{"compound": "tetragonal YSc4", "space_group": "No. 139", "method": "PET-OMAD-S (machine-learned potential)", "softest optical mode frequency at q = 0 (negative if unstable) [cm⁻¹]": 82.44}
{"compound": "trigonal ZrNbAlC", "space_group": "No. 164", "method": "MACE-MPA-0 (machine-learned potential)", "softest optical mode frequency at q = 0 (negative if unstable) [cm⁻¹]": 67.84}
{"compound": "orthorhombic BaPd5Ga2", "space_group": "No. 71", "method": "DFT (PBEsol)", "softest optical mode frequency at q = 0 (negative if unstable) [cm⁻¹]": 70.33}
{"compound": "orthorhombic YScGa", "space_group": "No. 62", "method": "DFT (PBEsol)", "softest optical mode frequency at q = 0 (negative if unstable) [cm⁻¹]": 78.29}
{"compound": "monoclinic La2Fe2P2N", "space_group": "No. 12", "method": "PET-OMat-S (machine-learned potential)", "softest optical mode frequency at q = 0 (negative if unstable) [cm⁻¹]": 89.81}
{"compound": "RbSr2BiO5", "space_group": "Immm", "method": "MACE-MPA-0 (machine-learned potential)", "softest optical mode frequency at q = 0 (negative if unstable) [cm⁻¹]": 53.32}
{"compound": "monoclinic Ti3CuAl2", "space_group": "No. 10", "method": "DFT (PBEsol)", "softest optical mode frequency at q = 0 (negative if unstable) [cm⁻¹]": 105.0}
{"compound": "tetragonal MgZrZn2", "space_group": "No. 123", "method": "DFT (PBEsol)", "softest optical mode frequency at q = 0 (negative if unstable) [cm⁻¹]": 129.1}
{"compound": "monoclinic Pd2AsTe", "space_group": "No. 14", "method": "PET-OMat-S (machine-learned potential)", "softest optical mode frequency at q = 0 (negative if unstable) [cm⁻¹]": 49.11}
{"compound": "Cs2PbF2Cl2", "space_group": "I4/mmm", "method": "DFT (PBEsol)", "softest optical mode frequency at q = 0 (negative if unstable) [cm⁻¹]": 36.33}
{"compound": "monoclinic Sn3TeSe3", "space_group": "No. 11", "method": "MACE-MPA-0 (machine-learned potential)", "softest optical mode frequency at q = 0 (negative if unstable) [cm⁻¹]": 27.75}
{"compound": "tetragonal ScCo4Sb2", "space_group": "No. 136", "method": "MACE-MPA-0 (machine-learned potential)", "softest optical mode frequency at q = 0 (negative if unstable) [cm⁻¹]": 47.30}
{"compound": "Au2In6Sn", "space_group": "P-3m1", "method": "DFT (PBEsol)", "softest optical mode frequency at q = 0 (negative if unstable) [cm⁻¹]": 27.57}
{"compound": "orthorhombic BaCa2Sn", "space_group": "No. 63", "method": "DFT (PBEsol)", "softest optical mode frequency at q = 0 (negative if unstable) [cm⁻¹]": 50.33}
{"compound": "tetragonal CuGa2Te4", "space_group": "No. 121", "method": "PET-OMAD-S (machine-learned potential)", "softest optical mode frequency at q = 0 (negative if unstable) [cm⁻¹]": 59.80}
{"compound": "tetragonal MnAu3", "space_group": "No. 139", "method": "r2SCAN meta-GGA", "softest optical mode frequency at q = 0 (negative if unstable) [cm⁻¹]": 68.81}
{"compound": "monoclinic ZrTaW2C4", "space_group": "No. 11", "method": "PET-OMAD-S (machine-learned potential)", "softest optical mode frequency at q = 0 (negative if unstable) [cm⁻¹]": 85.30}
{"compound": "monoclinic SnGeSSe3", "space_group": "No. 8", "method": "PET-MAD-S 1.6+D3(BJ) (machine-learned potential)", "softest optical mode frequency at q = 0 (negative if unstable) [cm⁻¹]": 46.66}
{"compound": "Co7Cu", "space_group": "Imm2", "method": "DFT (PBEsol)", "softest optical mode frequency at q = 0 (negative if unstable) [cm⁻¹]": 106.0}
{"compound": "tetragonal SrCoNiP2", "space_group": "No. 119", "method": "DFT (PBEsol)", "softest optical mode frequency at q = 0 (negative if unstable) [cm⁻¹]": 122.2}
{"compound": "monoclinic In2F3", "space_group": "No. 12", "method": "AM05", "softest optical mode frequency at q = 0 (negative if unstable) [cm⁻¹]": 55.35}
{"compound": "TaVSi", "space_group": "P4/nmm", "method": "PET-OMat-S (machine-learned potential)", "softest optical mode frequency at q = 0 (negative if unstable) [cm⁻¹]": 95.83}
{"compound": "tetragonal Ti5IrGa2", "space_group": "No. 139", "method": "DFT (PBEsol)", "softest optical mode frequency at q = 0 (negative if unstable) [cm⁻¹]": 116.5}
{"compound": "tetragonal MgScHfFe", "space_group": "No. 99", "method": "PET-OMat-S (machine-learned potential)", "softest optical mode frequency at q = 0 (negative if unstable) [cm⁻¹]": 89.35}